Relaxed structures from a DFT study of the N-terminated rock-salt TaN(111) / fcc Cu(111) junction

They can include metastable forms and reference structures, such as a clean host or a free molecule. Learned potentials proposed many of the starting structures, and made any amorphous part.

The stack (Cu64N36Ta36), relaxed in r2SCAN under constraints:
136
Lattice="9.2216 0 0 -4.6108 7.9861 0 0 0 32" pbc="T T F"
Ta 1.537 0.887 6.5
Ta 4.611 0.887 6.5
Ta 7.685 0.887 6.5
Ta 0 3.549 6.5
Ta 3.074 3.549 6.5
Ta 6.148 3.549 6.5
Ta -1.537 6.211 6.5
Ta 1.537 6.211 6.5
Ta 4.611 6.211 6.5
N 0 1.775 7.791
N 3.074 1.775 7.791
N 6.148 1.775 7.791
N -1.537 4.437 7.791
N 1.537 4.437 7.791
N 4.611 4.437 7.791
N -3.074 7.099 7.791
N 0 7.099 7.791
N 3.074 7.099 7.791
Ta 0 0 9.083
Ta 3.074 0 9.083
Ta 6.148 0 9.083
Ta -1.537 2.662 9.083
Ta 1.537 2.662 9.083
Ta 4.611 2.662 9.083
Ta -3.074 5.324 9.083
Ta 0 5.324 9.083
Ta 3.074 5.324 9.083
N 1.537 0.887 10.374
N 4.611 0.887 10.374
N 7.685 0.887 10.374
N 0 3.549 10.374
N 3.074 3.549 10.374
N 6.148 3.549 10.374
N -1.537 6.211 10.374
N 1.537 6.211 10.374
N 4.611 6.211 10.374
Ta 0 1.775 11.665
Ta 3.074 1.775 11.665
Ta 6.148 1.775 11.665
Ta -1.537 4.437 11.665
Ta 1.537 4.437 11.665
Ta 4.611 4.437 11.665
Ta -3.074 7.099 11.665
Ta 0 7.099 11.665
Ta 3.074 7.099 11.665
N 0 0 12.957
N 3.074 0 12.957
N 6.148 0 12.957
N -1.537 2.662 12.957
N 1.537 2.662 12.957
N 4.611 2.662 12.957
N -3.074 5.324 12.957
N 0 5.324 12.957
N 3.074 5.324 12.957
Ta 1.509 0.873 14.243
Ta 4.596 0.885 14.25
Ta 7.711 0.872 14.242
Ta 6.158 3.538 14.249
Ta 3.078 3.563 14.249
Ta 4.611 6.241 14.243
Ta 0.013 3.549 14.277
Ta -1.543 6.2 14.278
Ta 1.531 6.222 14.277
N 3.07 1.787 15.273
N 6.139 1.765 15.273
N -1.553 4.426 15.346
N 1.554 4.43 15.345
N 4.623 4.435 15.273
N -0.003 7.118 15.346
N -0.009 1.775 15.393
N -3.071 7.106 15.391
N 3.077 7.093 15.391
Cu 0.642 2.814 17.137
Cu -2.491 6.021 17.137
Cu 1.849 7.134 17.137
Cu 1.446 0.358 17.153
Cu 8.186 1.073 17.154
Cu 5.755 1.69 17.178
Cu 3.195 2.155 17.178
Cu -1.767 3.675 17.164
Cu 4.88 4.14 17.177
Cu 2.31 4.618 17.164
Cu 4.198 6.553 17.153
Cu -0.545 7.679 17.164
Cu 9.221 0 19.178
Cu 6.748 0.59 19.166
Cu 4.285 1.218 19.167
Cu 1.745 1.845 19.166
Cu -0.758 2.486 19.172
Cu 6.024 3.103 19.167
Cu 3.521 3.665 19.167
Cu 1.011 4.279 19.178
Cu -1.412 4.97 19.178
Cu 5.335 5.551 19.166
Cu 2.835 6.087 19.17
Cu 0.398 6.723 19.177
Cu -2.079 7.398 19.171
Cu 5.321 0.206 21.227
Cu 2.833 0.833 21.219
Cu 0.343 1.438 21.219
Cu 7.081 2.041 21.22
Cu 4.608 2.663 21.217
Cu 2.123 3.275 21.226
Cu -0.369 3.893 21.223
Cu 6.379 4.509 21.227
Cu 3.91 5.115 21.219
Cu 1.421 5.725 21.223
Cu -1.061 6.359 21.223
Cu -3.543 6.97 21.219
Cu 3.191 7.567 21.218
Cu 1.411 0.407 23.259
Cu 8.15 1.022 23.259
Cu 5.668 1.636 23.259
Cu 3.185 2.25 23.259
Cu 0.702 2.865 23.259
Cu -1.781 3.479 23.259
Cu 4.958 4.093 23.259
Cu 2.476 4.708 23.259
Cu -0.007 5.322 23.259
Cu -2.49 5.936 23.259
Cu 4.249 6.551 23.259
Cu 1.766 7.165 23.259
Cu -0.717 7.779 23.259
Cu 6.732 0.612 25.307
Cu 4.249 1.226 25.307
Cu 1.766 1.841 25.307
Cu -0.717 2.455 25.307
Cu 6.022 3.069 25.307
Cu 3.54 3.684 25.307
Cu 1.057 4.298 25.307
Cu -1.426 4.912 25.307
Cu 5.313 5.527 25.307
Cu 2.83 6.141 25.307
Cu 0.347 6.755 25.307
Cu -2.135 7.37 25.307
Cu 4.604 7.984 25.307

The stack (Cu65N36Ta36), relaxed in r2SCAN under constraints:
137
Lattice="9.2216 0 0 -4.6108 7.9861 0 0 0 32" pbc="T T F"
Ta 1.537 0.887 6.5
Ta 4.611 0.887 6.5
Ta 7.685 0.887 6.5
Ta 0 3.549 6.5
Ta 3.074 3.549 6.5
Ta 6.148 3.549 6.5
Ta -1.537 6.211 6.5
Ta 1.537 6.211 6.5
Ta 4.611 6.211 6.5
N 0 1.775 7.791
N 3.074 1.775 7.791
N 6.148 1.775 7.791
N -1.537 4.437 7.791
N 1.537 4.437 7.791
N 4.611 4.437 7.791
N -3.074 7.099 7.791
N 0 7.099 7.791
N 3.074 7.099 7.791
Ta 0 0 9.083
Ta 3.074 0 9.083
Ta 6.148 0 9.083
Ta -1.537 2.662 9.083
Ta 1.537 2.662 9.083
Ta 4.611 2.662 9.083
Ta -3.074 5.324 9.083
Ta 0 5.324 9.083
Ta 3.074 5.324 9.083
N 1.537 0.887 10.374
N 4.611 0.887 10.374
N 7.685 0.887 10.374
N 0 3.549 10.374
N 3.074 3.549 10.374
N 6.148 3.549 10.374
N -1.537 6.211 10.374
N 1.537 6.211 10.374
N 4.611 6.211 10.374
Ta 0 1.775 11.665
Ta 3.074 1.775 11.665
Ta 6.148 1.775 11.665
Ta -1.537 4.437 11.665
Ta 1.537 4.437 11.665
Ta 4.611 4.437 11.665
Ta -3.074 7.099 11.665
Ta 0 7.099 11.665
Ta 3.074 7.099 11.665
N 0 0 12.957
N 3.074 0 12.957
N 6.148 0 12.957
N -1.537 2.662 12.957
N 1.537 2.662 12.957
N 4.611 2.662 12.957
N -3.074 5.324 12.957
N 0 5.324 12.957
N 3.074 5.324 12.957
Ta 4.61 0.92 14.248
Ta 3.102 3.536 14.247
Ta 6.117 3.536 14.248
Ta 1.555 0.913 14.256
Ta 7.656 0.891 14.256
Ta -0.015 3.542 14.261
Ta -1.539 6.225 14.265
Ta 1.552 6.202 14.266
Ta 4.622 6.179 14.253
N -0.011 1.779 15.337
N -1.543 4.45 15.284
N 1.526 4.427 15.283
N -3.067 7.108 15.327
N 0.013 7.097 15.276
N 3.078 7.089 15.327
N 3.073 1.771 15.405
N 6.152 1.781 15.403
N 4.604 4.44 15.413
Cu 6.688 0.753 17.183
Cu 4.17 1.263 17.169
Cu 1.824 1.833 17.183
Cu -0.578 2.45 17.18
Cu 6.022 3.072 17.168
Cu 3.547 3.758 17.17
Cu 1.126 4.38 17.194
Cu -1.439 4.852 17.193
Cu 5.214 5.511 17.18
Cu 2.767 6.341 17.182
Cu 0.243 6.834 17.194
Cu -2.281 7.286 17.183
Cu 9.181 0.041 17.289
Cu 5.29 0.257 19.204
Cu 2.813 0.8 19.215
Cu 0.363 1.469 19.249
Cu 7.103 2.118 19.213
Cu 4.582 2.694 19.209
Cu 2.113 3.295 19.205
Cu -0.356 3.927 19.206
Cu 6.335 4.536 19.204
Cu 3.821 5.171 19.213
Cu 1.373 5.79 19.205
Cu -1.109 6.358 19.206
Cu -3.604 6.963 19.246
Cu 3.135 7.649 19.247
Cu 9.19 0.032 21.282
Cu 6.702 0.66 21.274
Cu 4.225 1.262 21.267
Cu 1.756 1.873 21.275
Cu -0.732 2.494 21.276
Cu 5.999 3.104 21.266
Cu 3.517 3.718 21.266
Cu 1.039 4.334 21.267
Cu -1.451 4.941 21.266
Cu 5.281 5.55 21.273
Cu 2.798 6.18 21.275
Cu 0.319 6.794 21.267
Cu -2.16 7.394 21.276
Cu 1.39 0.445 23.309
Cu 8.129 1.059 23.309
Cu 5.646 1.673 23.309
Cu 3.164 2.288 23.309
Cu 0.681 2.902 23.309
Cu -1.802 3.516 23.309
Cu 4.937 4.131 23.309
Cu 2.454 4.745 23.309
Cu -0.028 5.359 23.309
Cu -2.511 5.974 23.309
Cu 4.228 6.588 23.309
Cu 1.745 7.202 23.309
Cu -0.738 7.817 23.309
Cu 5.292 0.24 25.357
Cu 2.809 0.854 25.357
Cu 0.326 1.469 25.357
Cu 7.065 2.083 25.357
Cu 4.582 2.697 25.357
Cu 2.1 3.312 25.357
Cu -0.383 3.926 25.357
Cu 6.356 4.54 25.357
Cu 3.873 5.155 25.357
Cu 1.39 5.769 25.357
Cu -1.092 6.383 25.357
Cu -3.575 6.998 25.357
Cu 3.164 7.612 25.357

The stack (Cu61N36Ta36), relaxed in r2SCAN under constraints:
133
Lattice="9.2216 0 0 -4.6108 7.9861 0 0 0 32" pbc="T T F"
Ta 1.537 0.887 6.5
Ta 4.611 0.887 6.5
Ta 7.685 0.887 6.5
Ta 0 3.549 6.5
Ta 3.074 3.549 6.5
Ta 6.148 3.549 6.5
Ta -1.537 6.211 6.5
Ta 1.537 6.211 6.5
Ta 4.611 6.211 6.5
N 0 1.775 7.791
N 3.074 1.775 7.791
N 6.148 1.775 7.791
N -1.537 4.437 7.791
N 1.537 4.437 7.791
N 4.611 4.437 7.791
N -3.074 7.099 7.791
N 0 7.099 7.791
N 3.074 7.099 7.791
Ta 0 0 9.083
Ta 3.074 0 9.083
Ta 6.148 0 9.083
Ta -1.537 2.662 9.083
Ta 1.537 2.662 9.083
Ta 4.611 2.662 9.083
Ta -3.074 5.324 9.083
Ta 0 5.324 9.083
Ta 3.074 5.324 9.083
N 1.537 0.887 10.374
N 4.611 0.887 10.374
N 7.685 0.887 10.374
N 0 3.549 10.374
N 3.074 3.549 10.374
N 6.148 3.549 10.374
N -1.537 6.211 10.374
N 1.537 6.211 10.374
N 4.611 6.211 10.374
Ta 0 1.775 11.665
Ta 3.074 1.775 11.665
Ta 6.148 1.775 11.665
Ta -1.537 4.437 11.665
Ta 1.537 4.437 11.665
Ta 4.611 4.437 11.665
Ta -3.074 7.099 11.665
Ta 0 7.099 11.665
Ta 3.074 7.099 11.665
N 0 0 12.957
N 3.074 0 12.957
N 6.148 0 12.957
N -1.537 2.662 12.957
N 1.537 2.662 12.957
N 4.611 2.662 12.957
N -3.074 5.324 12.957
N 0 5.324 12.957
N 3.074 5.324 12.957
Ta 4.606 0.882 14.249
Ta 6.156 3.548 14.249
Ta 0.002 3.552 14.236
Ta 3.071 3.556 14.249
Ta -1.534 6.207 14.235
Ta 1.532 6.212 14.238
Ta 1.516 0.896 14.286
Ta 7.687 0.865 14.283
Ta 4.63 6.225 14.286
N -0.013 1.778 15.325
N 3.073 1.778 15.292
N 6.145 1.772 15.292
N -1.547 4.435 15.287
N 1.543 4.428 15.286
N 4.614 4.435 15.291
N -3.064 7.107 15.324
N 0.004 7.108 15.286
N 3.077 7.085 15.323
Cu -0.397 2.335 17.139
Cu 2.79 6.483 17.141
Cu -2.397 7.17 17.141
Cu 5.814 1.699 17.167
Cu 3.172 2.106 17.166
Cu 4.842 4.192 17.167
Cu 1.253 4.368 17.177
Cu -1.464 4.724 17.177
Cu 0.205 6.901 17.178
Cu 5.352 0.264 19.13
Cu 2.841 0.721 19.103
Cu 7.182 2.11 19.103
Cu 4.61 2.667 19.11
Cu 2.158 3.229 19.127
Cu -0.284 3.874 19.126
Cu 6.32 4.512 19.129
Cu 3.809 5.174 19.104
Cu 1.403 5.813 19.126
Cu -1.122 6.304 19.126
Cu 0.427 1.394 19.166
Cu -3.623 6.928 19.168
Cu 3.195 7.67 19.165
Cu 1.43 0.397 21.189
Cu 8.164 1.055 21.189
Cu 5.691 1.666 21.169
Cu 3.196 2.234 21.168
Cu 0.717 2.874 21.193
Cu -1.774 3.512 21.175
Cu 4.935 4.11 21.169
Cu 2.457 4.709 21.175
Cu -0.003 5.333 21.174
Cu -2.493 5.938 21.193
Cu 4.227 6.559 21.189
Cu 1.767 7.185 21.193
Cu -0.694 7.775 21.175
Cu 9.212 0.003 23.216
Cu 6.73 0.618 23.216
Cu 4.247 1.232 23.216
Cu 1.764 1.846 23.216
Cu -0.719 2.461 23.216
Cu 6.02 3.075 23.216
Cu 3.537 3.689 23.216
Cu 1.055 4.304 23.216
Cu -1.428 4.918 23.216
Cu 5.311 5.532 23.216
Cu 2.828 6.147 23.216
Cu 0.345 6.761 23.216
Cu -2.137 7.375 23.216
Cu 5.311 0.208 25.264
Cu 2.828 0.822 25.264
Cu 0.345 1.437 25.264
Cu 7.084 2.051 25.264
Cu 4.601 2.665 25.264
Cu 2.119 3.28 25.264
Cu -0.364 3.894 25.264
Cu 6.375 4.508 25.264
Cu 3.892 5.123 25.264
Cu 1.409 5.737 25.264
Cu -1.073 6.351 25.264
Cu -3.556 6.966 25.264
Cu 3.183 7.58 25.264

The stack (Cu63N36Ta36), relaxed in r2SCAN under constraints:
135
Lattice="9.2216 0 0 -4.6108 7.9861 0 0 0 32" pbc="T T F"
Ta 1.537 0.887 6.5
Ta 4.611 0.887 6.5
Ta 7.685 0.887 6.5
Ta 0 3.549 6.5
Ta 3.074 3.549 6.5
Ta 6.148 3.549 6.5
Ta -1.537 6.211 6.5
Ta 1.537 6.211 6.5
Ta 4.611 6.211 6.5
N 0 1.775 7.791
N 3.074 1.775 7.791
N 6.148 1.775 7.791
N -1.537 4.437 7.791
N 1.537 4.437 7.791
N 4.611 4.437 7.791
N -3.074 7.099 7.791
N 0 7.099 7.791
N 3.074 7.099 7.791
Ta 0 0 9.083
Ta 3.074 0 9.083
Ta 6.148 0 9.083
Ta -1.537 2.662 9.083
Ta 1.537 2.662 9.083
Ta 4.611 2.662 9.083
Ta -3.074 5.324 9.083
Ta 0 5.324 9.083
Ta 3.074 5.324 9.083
N 1.537 0.887 10.374
N 4.611 0.887 10.374
N 7.685 0.887 10.374
N 0 3.549 10.374
N 3.074 3.549 10.374
N 6.148 3.549 10.374
N -1.537 6.211 10.374
N 1.537 6.211 10.374
N 4.611 6.211 10.374
Ta 0 1.775 11.665
Ta 3.074 1.775 11.665
Ta 6.148 1.775 11.665
Ta -1.537 4.437 11.665
Ta 1.537 4.437 11.665
Ta 4.611 4.437 11.665
Ta -3.074 7.099 11.665
Ta 0 7.099 11.665
Ta 3.074 7.099 11.665
N 0 0 12.957
N 3.074 0 12.957
N 6.148 0 12.957
N -1.537 2.662 12.957
N 1.537 2.662 12.957
N 4.611 2.662 12.957
N -3.074 5.324 12.957
N 0 5.324 12.957
N 3.074 5.324 12.957
Ta 7.698 0.895 14.242
Ta -0.026 3.557 14.245
Ta 6.169 3.566 14.244
Ta -1.531 6.185 14.245
Ta 1.522 6.218 14.241
Ta 4.612 6.196 14.242
Ta 1.531 0.86 14.294
Ta 4.637 0.894 14.295
Ta 3.052 3.568 14.297
N 0.01 1.783 15.337
N 3.074 1.775 15.306
N 6.167 1.768 15.318
N 4.612 4.424 15.338
N 1.532 4.458 15.319
N -3.09 7.085 15.318
N -0.012 7.104 15.34
N 3.074 7.098 15.26
N -1.538 4.438 15.432
Cu -0.527 3.43 17.126
Cu 6.294 4.073 17.125
Cu -1.169 5.83 17.126
Cu 0.236 1.111 17.165
Cu 6.759 1.571 17.163
Cu 3.071 1.783 17.204
Cu 3.905 4.572 17.163
Cu 1.409 5.078 17.163
Cu -3.566 6.68 17.163
Cu 3.072 7.105 17.186
Cu 0.463 7.645 17.165
Cu -0.899 1.984 19.145
Cu 5.848 2.64 19.148
Cu 0.935 3.757 19.148
Cu 5.23 5.116 19.144
Cu 0.267 6.228 19.145
Cu -2.186 6.93 19.149
Cu 6.577 0.131 19.158
Cu 4.14 0.772 19.158
Cu 1.662 1.358 19.158
Cu 3.408 3.212 19.159
Cu -1.542 4.443 19.167
Cu 2.746 5.643 19.157
Cu 4.5 7.555 19.158
Cu 8.028 0.547 21.205
Cu 5.556 1.177 21.207
Cu 3.072 1.779 21.205
Cu 0.572 2.376 21.202
Cu 7.313 3.01 21.206
Cu 4.837 3.645 21.202
Cu 2.35 4.233 21.207
Cu -0.117 4.837 21.205
Cu -2.595 5.475 21.206
Cu 4.136 6.088 21.206
Cu 1.66 6.688 21.205
Cu -0.806 7.302 21.202
Cu -3.304 7.914 21.207
Cu 2.721 0.349 23.242
Cu 0.238 0.964 23.242
Cu 6.977 1.578 23.242
Cu 4.494 2.192 23.242
Cu 2.011 2.807 23.242
Cu -0.471 3.421 23.242
Cu 6.267 4.035 23.242
Cu 3.785 4.65 23.242
Cu 1.302 5.264 23.242
Cu -1.181 5.878 23.242
Cu -3.664 6.493 23.242
Cu 3.075 7.107 23.242
Cu 0.593 7.721 23.242
Cu 6.622 0.145 25.29
Cu 4.139 0.759 25.29
Cu 1.657 1.373 25.29
Cu -0.826 1.988 25.29
Cu 5.913 2.602 25.29
Cu 3.43 3.216 25.29
Cu 0.947 3.83 25.29
Cu -1.536 4.445 25.29
Cu 5.203 5.059 25.29
Cu 2.721 5.673 25.29
Cu 0.238 6.288 25.29
Cu -2.245 6.902 25.29
Cu 4.494 7.516 25.29
